Calculations on the band of the skeletal bend at C bonded to O, two Ru and W (mixed with the skeletal bend at C bonded to O and W; skeletal bend at W bonded to five C and four Ru; the highest in wavenumber of 3 such; one mode per cell) at the reacting site before the step W(CO)5* → W(CO)4* + CO* (earlier: W(CO)6 dissociates at its bond to CO) on bare Ru(0001) (1.0 nm² cell) with r²SCAN+rVV10 yield a share of the named motion in the band of 29 %.

Calculations on the band of the rock of NH2 bonded to Si (mixed with the antisymmetric Si-N stretch of NH bonded to two Si; 4 modes per cell) at the reacting site before the step N-H* + HfCl4 → N-HfCl3* + HCl on β-Si₃N₄(0001) functionalized with NH₂ at 6.0/nm² and NH at 6.0/nm² (1.5 nm² surface cell) with r²SCAN+rVV10 (remark: less sure, as it couples to atoms that were held) yield a share of the named motion in the band of 71 %.

With r²SCAN+rVV10, we obtain for the band of the bend of OH bonded to Si (mixed with the Si-O stretch of OH bonded to Si; 2 modes per cell) at the reacting site before the step O-H* + Hf(NEtMe)4 → O-Hf(NEtMe)3* + HNEtMe on Si(100)-(2×1) with coadsorbed OH and H (one pair per dimer, all OH along one edge of the dimer row) (1.2 nm² surface cell) a share of the named motion in the band of 68 %.

With r²SCAN+rVV10, we obtain for the band of the N-C stretch of CH3 bonded to N (mixed with the C-C stretch of CH3 bonded to C; 2 modes per cell) at the reacting site after the step O-H* + O-Hf(NEtMe)3* → (O)2Hf(NEtMe)2* + HNEtMe (earlier: Hf(NEtMe)4 binds at O-H and loses NEtMe as HNEtMe) on a-SiO₂ with 4.1 surface OH sites per nm² (1.5 nm² surface cell) (remark: one small patch, and a learned potential made the glass; the product may have lower forms) a share of the named motion in the band of 33 %.